Calculated properties

Task: estimate the HSE06+D3 result for tetragonal Sb2 Ti1 Zn1 (I$\bar{4}$2d).
Answer: energy of formation 0.18 eV/atom

Task: estimate the r²SCAN result for monoclinic Ca15 O32 Rh1 (C2).
Answer: energy of formation -1.96 eV/atom

Q: What does r2SCAN+rVV10 give for CuInMo3I8 (P-1)?
A: The energy of formation is -0.36 eV/atom.

Q: What does r²SCAN give for cubic Co4 Ge1 (P2$_{1}$3)?
A: The energy of formation is 0.07 eV/atom.